DFT results

[HSE06 on r2SCAN geometries] amorphous InGaZnO_x (In/Ga/Zn molar ratio 1/4/1), Ga atom (bonded to 5 O; 3.61 Å from the defect) at interstitial H (charge -1; as a hydroxyl; nearest metals Ga at 2.5 Å, Ga at 2.6 Å, In at 2.8 Å, Ga at 2.8 Å and Ga at 3.6 Å) (remark: such values missed their lab check; a learned potential made the glass; metals trap two of the electrons, and in HSE06 such forms are almost never as stable as charge +1): C_Q(⁷¹Ga) = 20.1 MHz
[RPBE-D3(0) on r2SCAN+rVV10 geometries] one Ar atom on free-standing monolayer 1H-WS2 with a vacancy of one W and three of its S neighbours (cut from the upper face) (remark: r2SCAN+rVV10 missed its lab check on the few such cases measured; the defect has reconstructed, with an atom moved to another site; partly strain, at r2SCAN+rVV10's lattice constant): permeation transition-state energy relative to the gas phase = 4.17 eV, ΔE‡ for permeation from the upper-side physisorbed minimum = 4.32 eV, overall permeation barrier measured from the well inside the opening = 4.32 eV
[r2SCAN] baddeleyite-type hafnia, V_{O}-La_{Hf}, lowest-energy structure taken separately for each charge (remark: not checked against measurements): lowest of the three principal elastic dipole components, charge -1, Fermi level pinned to the VBM (positive = lattice dilation) = 5.1 eV, elastic dipole tensor, middle principal component, q = -1, E_F at VBM, positive if the defect expands the lattice = 14.2 eV, P_1 in the -1 charge state for E_F = E_v (elastic dipole principal values ordered P_1 ≥ P_2 ≥ P_3, positive for dilatation of the crystal) = 21.1 eV
[LAK on r2SCAN geometries] Si-site-doped SiGe (F-43m) with 7.3×10²⁰ V atoms per cm³ (3.12% of that sublattice), atomically ordered alloy, neutral dopants on a regular lattice, r2SCAN cell of the dopant-free crystal, SOC off (remark: not checked against measurements; the mass is rough, as the band is strongly mixed): folding-corrected band slope dE/dk at the Fermi surface relative to the undoped band's = 0.73
[r2SCAN+rVV10] ZrO2(001) (monoclinic, hydroxylated, 7.5 bridging OH/nm²), band of the bend of OH bonded to two Zr (the highest in wavenumber of 4 such; one mode per cell) at the reacting site after the step O-H* + MoO2Cl2 → O-MoO2Cl* + HCl, slab model with a cell area of 1.1 nm² (remark: such values missed their lab check in r2SCAN+rVV10; the product may have lower forms): ω_harm = 1146 cm^-1, harmonic wavenumber after deuteration (H → D) = 828 cm^-1
[r2SCAN-D4/SMD//B3LYP-D4 with no outer waters] aqueous ligand exchange [Fe(H2O)6]³⁺ + C8H4O4²⁻ → [Fe(C8H4O4)(H2O)4]⁺ + 2 H2O, ligand, in any protonation state: phthalate (remark: the same calculation in ωB97M-V/SMD missed its lab check; the method's mean absolute error on like measurements is 10.1 log units): log10 of the stability constant at 25 °C = 26.8
[r2SCAN] trimolybdenum silicide (Mo3Si) (Pm-3n, No. 223), vanadium diffusing by the vacancy mechanism, Mo sublattice, paired with V_Mo, rich limits at the elemental references or the onset of spontaneous vacancy formation, other compounds not considered (remark: this method missed its lab check; diffusion in real samples may be far faster): E_a for diffusion, equilibrium c_v, Mo-rich = 5.29 eV, E_a for diffusion, equilibrium c_v, Si-rich = 4.85 eV
[LDA] B1 MgO in which 2 Mg atoms are replaced by Ti and 4 more by Li, in 16 formula units, lowest-energy ordering found, stress-free, C2/m symmetry, pseudocubic a ≤ b ≤ c, single-domain clamped crystal at 0 K (remark: not checked against measurements; r2SCAN+rVV10 misses the rise in permittivity seen in real (Be,Mg)O films): differential permittivity along c averaged over fields from −1 to +1 MV/cm = 15.3, induced polarisation along the c axis at 1 MV/cm = 1.27 μC cm⁻², stored energy density ∫E dP from 0 to 1 MV/cm along c = 0.64 J/cm³
[HSE06-D3(BJ)//r2SCAN+rVV10] solid ZnCl2 (Pna21), etch reaction ZnCl2(s) + 2 PEt3(g) → ZnCl2(PEt3)2(g) (remark: only r2SCAN+rVV10 has a lab check's verdict): energy of the overall reaction per atom removed = -0.83 eV
[HSE06] O interstitial near the o-Hf0.5Zr0.5O2(100)/a-SiO2 interface, depth 1.3 Å in amorphous SiO2 measured from interface 1, bonds to 1 O and 1 Si in the 0 charge state and to 1 Hf and 1 Si in the -2 state (remark: one site in one model): net magnetic moment (spin only) in charge state 0 = 0.00 Bohr magnetons, nearest-neighbor distance of the O atom, to O, charge state 0 = 1.419 angstrom, net atomic charge on the O atom from IAO population analysis, charge state 0 = -0.45 e
[LAK on r2SCAN geometries] amorphous oxide of Ga and Zn in the atomic ratio 5:1, O atom (bonded to 3 Ga; 2.83 Å from the defect) (the lower in coupling of 2 such) at an O vacancy holding one H (charge -1; as H on metal; the missing O was bonded to 2 Ga and 1 Zn; nearest metals Ga at 1.6 Å, Ga at 1.6 Å, Zn at 2.3 Å, Ga at 2.9 Å and Ga at 3.1 Å) (remark: such values missed their lab check; a learned potential made the glass; metals trap two of the electrons): ¹⁷O NMR quadrupolar coupling parameter C_Q = 5.41 MHz
[RPBE on r2SCAN geometries] tantalum mononitride (TaN) (P-62m, No. 189), lithium diffusing by the vacancy mechanism, substituting for Ta, as a complex with a vacant Ta site (remark: not checked against measurements; a structure wasn't relaxed in its final electronic state; activation energies built on it missed their lab check): barrier to migration parallel to the (001) plane = 3.84 eV, upper limit on the migration energy for diffusion in all three dimensions = 4.37 eV, highest saddle-point energy for solute jumps, relative to the most stable solute–vacancy pair = 1.14 eV
[B3LYP-D4/C-PCM] the third intermediate in the aqueous cleavage of the Ge-O bond of Ge(OH)3-OSiH3 (a cluster model of SiGe's oxide) by water, 4 further explicit waters, in pure water, associative path; at this point: adduct: d(Ge–O) for the bond to the leaving group = 2.106 angstrom
[r2SCAN+rVV10] a-InGaZnO4 with 6.9 surface OH sites per nm², band of the Al-Cl stretch of Cl bonded to Al (one mode per cell) at the reacting site before the step O-AlCl2* + H2O → O-AlCl(OH)* + HCl (earlier: AlCl3 monomer binds at O-H and loses Cl as HCl), slab model with a cell area of 1.2 nm² (remark: one small patch, and a learned potential made the glass): mean length of the bonds involved in the stretch = 2.097 angstrom, axial component of the bond's Cartesian interatomic force constant = 14.0 eV/Å², share of the assigned vibration in the band = 69 %
[HSE06] a Ge dangling bond (backed by three Ge) with N in place of the Ge near the interface of GeO2 on Ge(001), 1.5 Å into the Ge from interface 2 (remark: one site in one model; shallow levels aren't counted): q for all E_F within the Ge band gap = 0.00 e
[HSE06 + transition-state theory with a kT/h prefactor] Ga dangling bond back-bonded to three As atoms near the HfO2/GaAs(110) interface, 1.0 Å into the GaAs from interface 1, the upper (110) face of GaAs against HfO2, total charge +1, reaction: Ga-H → bare Ga + H in a nearby bond (remark: one path at one site in one model; the bonds that change differ from those named; not checked against measurements): log10(k_reverse [s⁻¹]) at 125 °C, incl. ZPE = 9.7, log10(k_reverse [s⁻¹]) at 400 °C, incl. ZPE = 11.2
[r2SCAN with a full core hole] amorphous oxide of In and Zn in the atomic ratio 1:3, O atom (neighbours Zn at 1.97 Å (which has 4 O), Zn at 2.01 Å (4 O), In at 2.10 Å (5 O), In at 2.34 Å (6 O)), quenched, defect-free, sample ID 5, 1 eV broadening applied, energy calibrant: measured ZnO peak (remark: not checked against measurements; a learned potential made the glass): O K-edge absorption cross section at the 1st of 2 peaks = 1.14 Mb, oxygen K-edge photoabsorption cross section at peak 2 of 2 = 0.63 Mb
[HSE06 on r2SCAN geometries] amorphous oxide of In and Zn in the atomic ratio 5:1, H that isn't a hydroxyl's at interstitial H (charge 0; with a neutral H atom or a hole on O) (remark: a learned potential made the glass; such forms are almost never the stable ones; most sites ionize in HSE06): ¹H hyperfine Fermi contact term (4-site average) = 894 MHz, A_iso(¹H) (min. of 4 sites) = 703 MHz, maximum isotropic ¹H hyperfine coupling constant over 4 sites = 1155 MHz, spread (1 s.d.) of the isotropic hyperfine constant a_iso of ¹H among 4 sites = 194 MHz
[r2SCAN on r2SCAN+rVV10 geometries] amorphous Al2O3 with 7.2 OH per nm², intact adsorbed EtNH2, coverage 0.90 per nm² (remark: one small patch, and a learned potential made the glass; the surface is metastable, as it has a lower form): adsorbate-induced VL shift vs. the surface before adsorption = -0.78 eV
[rev-vdW-DF2//r2SCAN+rVV10] (111)-oriented bixbyite Y2O3 with a clean surface, ligand transfer O* + NbCl5 → O-NbCl4* + Cl*, which hands Cl to a top Y atom (originally bonded to 5 O), in-plane supercell area: 1.94 nm2 (remark: not checked against measurements; the ligand ends on another atom): ΔE from the separated reactants to the product = -3.86 eV, reaction energy from the separated reactants to the product, at the best site found = -4.32 eV
[HSE06] sphalerite-type cadmium telluride, Sn_{Cd}: emission linewidth at 300 K for electron capture by the +2 charge state = 0.32 eV
[r2SCAN+rVV10//rev-vdW-DF2] reaction AlH3(N(CH3)3)* → AlH2(N(CH3)3)* + H* on Al-terminated Al3Ta(110) precovered with 7.2 Br per nm², periodic surface cell of 1.4 square nanometres (remark: the same calculation in rev-vdW-DF2 missed its lab check on clean surfaces' barriers; the layer has a lower arrangement that the search missed; the surface itself rearranges; may include a further rebuilding of the surface): E_TS − E(gas-phase reactant) = -0.66 eV
[r2SCAN] Pt (Fm-3m), Br migration by the interstitial mechanism, at the highest saddle for diffusion in three dimensions, Br next to 8 Pt, host Pt displaced off the lattice sites (remark: run without spin, though r2SCAN would give the crystal moments): minimum Br-Pt distance = 2.25 angstrom, distance from Br to the nearest ideal Pt lattice site (vacant) = 1.45 angstrom, Br hop length = 1.09 angstrom
[BEEF-vdW on rev-vdW-DF2 geometries] bare CoSi2(111), ending in a Si-Co-Si trilayer, ordered monolayer of the phosphonic acid C18H39O3P (R-PO(OH)2 → RPO3H* + ½ H2, R = octadecyl), 3.28 molecules per nm², 2 per cell (remark: not checked against measurements): reaction energy per molecule relative to the uncoated surface and gas-phase molecules (negative = favorable) = -2.82 eV, bare-surface work function Φ_0 = 5.37 eV
[r2SCAN] hafnium (Hf) (P6_3/mmc, No. 194), substitutional As solute on the Hf site at the (0001) deformation fault (I2) (remark: this method missed its lab check): change in fault energy per 1% of sites, estimated for a dilute random solid solution = -28.7 mJ/m²
[r2SCAN] titanium disilicide (TiSi2) (Cmcm, No. 63), Mn_{i} migration, b > c > a: m_Mn at the TS = 2.59 Bohr magnetons, transition-state relaxation volume = 21.6 Å^3, d_min(Mn-Si) at the TS = 2.24 angstrom, d_min(Mn-Ti) at the TS = 2.53 angstrom
[r2SCAN] diamond cubic silicon (Fd-3m, No. 227), Cl_{i}-As_{Si}, net spin moment: 0 μB for charge +2, 1 μB for charge +1 (remark: one charge is never the lowest (negative U); the pair isn't bound at some charges; such energies were too low in their lab check): vertical optical emission energy, conduction band to defect, charge +2 before capture = 0.34 eV, E_abs for electron photoemission to the conduction band from q = +1 (vertical) = 0.67 eV, vertical emission energy for radiative hole capture at charge state +1 = 0.10 eV, vertical hole photoionization energy of the defect in charge state +2 = 0.44 eV
[r2SCAN on r2SCAN+rVV10 geometries] bare (110)-oriented molybdenum surface, C atom (bonded to 3 C, and to Mo of the surface) of intact adsorbed (2,4-dimethylpentadienyl)(ethylcyclopentadienyl)ruthenium, surface concentration Γ = 0.89 nm⁻² (remark: partly dissociated, with a bond stretched by over 18%): ground-state partial charge on C from Bader analysis = -0.15 e, Bader charge of C with the core hole (hole charge included) = -1.08 e, extra electrons in the adsorbate's Bader volumes with the core hole relative to the ground state (overestimate of charge transfer) = 0.87
[r2SCAN+rVV10] β-Si3N4(0001) at surface densities of 6.0 F nm⁻² and 6.0 NH nm⁻², etch step (*N)2(*NH)SiF + COF2(g) → (*N)2SiF2 + *NH(COF) (COF2 breaking the Si-N back bond (to *NH)), lateral cell size: 1.50 nm² (remark: charges from the smooth valence density): sum of the Bader charges of the atoms from the gas phase at the TS = -0.42 e, q_Bader summed over the atoms from the gas (adsorbed product state) = -0.50 e
[HSE06] HZO (HfZrO4) (Pc, No. 7), Sc_{Hf}-Ga_{Hf}, polar orthorhombic phase, Hf and Zr in alternate (001) planes, charge -1, spin 1/2, about C1 symmetry, nucleus: Zr with 7 O at 2.02 to 2.34 Å, 2.34 Å from the atom with the most spin (remark: this charge is never the stable one): e²qQ/h (⁹¹Zr) = -45.4 MHz, electric field gradient asymmetry parameter = 0.44, site spin magnetisation (Voronoi-cell integration) = -0.007 electrons, l = 0 projected spin population in the atom's PAW sphere = -0.001 electrons, N_d↑ − N_d↓ in the atom's PAW sphere = -0.006 electrons
[RPBE//rev-vdW-DF2] the reaction RhF6* + Zn* → RhF5* + ZnF* on Rh(111) precovered with 15.9 Zn per nm², 1.01 nm² cell (remark: it may split as it lands; the barrier may be too low, as DFT didn't follow the whole path; a lower minimum lies just before the saddle; DFT didn't follow the whole path; the top lies below the separated reactants or products): activation barrier from reactants adsorbed at infinite separation = -0.24 eV
[PBEsol] Pt diffusion along the coincidence interface of Cu(111) with bcc Ta(110), surface cell ratio 14:10, misorientation 10.2°, Ta strain ε1 = 3.1%, ε2 = -2.7% (remark: the same calculation in r2SCAN missed its lab check; an idealized interface; may depend on the cell's width): activation energy Q for diffusion parallel to [-101], incl. any defect formation = 1.85 eV, activation energy Q for diffusion parallel to [1-21], incl. any defect formation = 1.85 eV, minimum activation energy over directions, referenced to bulk diffusion = -0.58 eV, effective boundary activation energy with segregation, Q_gb + E_seg, minus the bulk activation energy (lowest-Q direction) = -1.31 eV